Simulation summary

## Y11Ni4Zn9 (Cmmm)
r2SCAN results
partial DOS of Y 4d states at E$_{F}$ per eV and Y atom: 0.92
partial DOS of Ni 3d states at E$_{F}$ per eV and Ni atom: 0.28
partial DOS of Zn 3d states at E$_{F}$ per eV and Zn atom: 0.010

## Ga$_{2}$MnNi$_{2}$ (P$\bar{3}$m1, no. 164)
r2SCAN results
partial DOS of Mn 3d states at E$_{F}$ per eV and Mn atom: 0.35
partial DOS of Ni 3d states at E$_{F}$ per eV and Ni atom: 0.37
partial DOS of Ga 4s states at E$_{F}$ per eV and Ga atom: 0.049
partial DOS of Ga 4p states at E$_{F}$ per eV and Ga atom: 0.29

## MgCuZn4 (Pmma)
r2SCAN results
partial DOS of Cu 3d states at E$_{F}$ per eV and Cu atom: 0.055
partial DOS of Zn 3d states at E$_{F}$ per eV and Zn atom: 0.005

## Hf$_{2}$N$_{3}$Sc$_{2}$ (C2/m, no. 12)
r2SCAN results
partial DOS of Sc 3d states at E$_{F}$ per eV and Sc atom: 0.46
partial DOS of Hf 5d states at E$_{F}$ per eV and Hf atom: 0.39
partial DOS of N 2p states at E$_{F}$ per eV and N atom: 0.044

## CuSn$_{3}$Sr (Cmcm, no. 63)
r2SCAN results
partial DOS of Sr 4d states at E$_{F}$ per eV and Sr atom: 0.38
partial DOS of Cu 3d states at E$_{F}$ per eV and Cu atom: 0.10
partial DOS of Sn 5s states at E$_{F}$ per eV and Sn atom: 0.049
partial DOS of Sn 5p states at E$_{F}$ per eV and Sn atom: 0.31

## Ag$_{5}$SnZn$_{2}$ (Immm, no. 71)
r2SCAN results
partial DOS of Ag 4d states at E$_{F}$ per eV and Ag atom: 0.038
partial DOS of Zn 3d states at E$_{F}$ per eV and Zn atom: 0.005
partial DOS of Sn 5s states at E$_{F}$ per eV and Sn atom: 0.14
partial DOS of Sn 5p states at E$_{F}$ per eV and Sn atom: 0.46

## S$_{8}$TaZr$_{3}$ (R$\bar{3}$m, no. 166)
r2SCAN+rVV10 results
partial DOS of Zr 4d states at E$_{F}$ per eV and Zr atom: 0.50
partial DOS of Ta 5d states at E$_{F}$ per eV and Ta atom: 1.29
partial DOS of S 3p states at E$_{F}$ per eV and S atom: 0.11

## Ni$_{5}$Pt$_{2}$Zn$_{2}$ (P$\bar{1}$, no. 2)
r2SCAN results
partial DOS of Ni 3d states at E$_{F}$ per eV and Ni atom: 0.99
partial DOS of Pt 5d states at E$_{F}$ per eV and Pt atom: 0.48
partial DOS of Zn 3d states at E$_{F}$ per eV and Zn atom: 0.012

## Mg3InAl (Pnma)
r2SCAN results
partial DOS of In 5s states at E$_{F}$ per eV and In atom: 0.072
partial DOS of In 5p states at E$_{F}$ per eV and In atom: 0.46
partial DOS of Al 3p states at E$_{F}$ per eV and Al atom: 0.39

## Ag$_{2}$I$_{5}$Pt (Cm, no. 8)
r2SCAN+rVV10 results
partial DOS of Ag 4d states at E$_{F}$ per eV and Ag atom: 0.067
partial DOS of Pt 5d states at E$_{F}$ per eV and Pt atom: 0.16
partial DOS of I 5p states at E$_{F}$ per eV and I atom: 0.14

## Ba$_{2}$In$_{3}$Zn (Cm, no. 8)
r2SCAN results
partial DOS of Ba 5d states at E$_{F}$ per eV and Ba atom: 0.46
partial DOS of Zn 3d states at E$_{F}$ per eV and Zn atom: 0.007
partial DOS of In 5s states at E$_{F}$ per eV and In atom: 0.025
partial DOS of In 5p states at E$_{F}$ per eV and In atom: 0.45

## YV2Ga4 (I4/mmm)
r2SCAN results
partial DOS of Y 4d states at E$_{F}$ per eV and Y atom: 0.91
partial DOS of V 3d states at E$_{F}$ per eV and V atom: 0.78
partial DOS of Ga 4s states at E$_{F}$ per eV and Ga atom: 0.025
partial DOS of Ga 4p states at E$_{F}$ per eV and Ga atom: 0.21

## Al$_{2}$Mn (Cmmm, no. 65)
r2SCAN results
partial DOS of Mn 3d states at E$_{F}$ per eV and Mn atom: 0.56
partial DOS of Al 3p states at E$_{F}$ per eV and Al atom: 0.11

## Hf$_{3}$Ir$_{7}$Si$_{4}$ (C2/m, no. 12)
r2SCAN results
partial DOS of Hf 5d states at E$_{F}$ per eV and Hf atom: 0.48
partial DOS of Ir 5d states at E$_{F}$ per eV and Ir atom: 0.35
partial DOS of Si 3p states at E$_{F}$ per eV and Si atom: 0.17

## AlGa$_{2}$Pd$_{4}$Sc (R$\bar{3}$m, no. 166)
r2SCAN results
partial DOS of Sc 3d states at E$_{F}$ per eV and Sc atom: 0.61
partial DOS of Pd 4d states at E$_{F}$ per eV and Pd atom: 0.23
partial DOS of Ga 4s states at E$_{F}$ per eV and Ga atom: 0.093
partial DOS of Ga 4p states at E$_{F}$ per eV and Ga atom: 0.45
partial DOS of Al 3p states at E$_{F}$ per eV and Al atom: 0.21

## Sc4FeSb (C2/c)
r2SCAN results
partial DOS of Sc 3d states at E$_{F}$ per eV and Sc atom: 0.56
partial DOS of Fe 3d states at E$_{F}$ per eV and Fe atom: 0.43
partial DOS of Sb 5s states at E$_{F}$ per eV and Sb atom: 0.010
partial DOS of Sb 5p states at E$_{F}$ per eV and Sb atom: 0.092